According to r2SCAN, orthorhombic VCu2Au [Pbcm, no. 57] has a formation energy of 0.0 eV per atom.